[a mean-field microkinetic model on r2SCAN+rVV10//rev-vdW-DF2 (worse than guessing on published processes)] thermal ALD of Ir on Ir(211) using sequential pulses of CpIr(C2H4)2, O2 and H2, doses: 10 Pa for 2 s then 100 Pa for 10 s then 100 Pa for 10 s, with 5 s purges (remark: this model missed its lab check; every site acts as a step edge in the model; the precursor already loosens a ligand as it lands; the model has no sink for the precursor's carbon, so any that stays limits growth; no sign that the precursor is stable): highest temperature of the ALD window (scanned from 50 to 400 °C) = 400 °C
[a mean-field microkinetic model on r2SCAN+rVV10//rev-vdW-DF2 (worse than guessing on published processes)] Ru(C6H6)(TMM)/O2 process for thermal ALD of Ru on Ru(0001), doses: 10 Pa for 2 s then 100 Pa for 10 s, with 5 s purges, tmm: trimethylenemethane (remark: this model missed its lab check; the model has no sink for the precursor's carbon, so any that stays limits growth; no sign that the precursor is stable): highest temperature of the ALD window (scanned from 50 to 400 °C) = 400 °C
[a mean-field microkinetic model on RPBE//rev-vdW-DF2 (worse than guessing on published processes)] thermal ALD of rhodium films on the (111) surface of rhodium from successive pulses of (η5-C5H5)Rh(CO)2, O3 and H2, doses: 10 Pa for 2 s then 100 Pa for 10 s then 100 Pa for 10 s, with 5 s purges (remark: this model missed its lab check; the model has no sink for the precursor's carbon, so any that stays limits growth; no sign that the precursor is stable): highest temperature of the ALD window (scanned from 50 to 400 °C) = 400 °C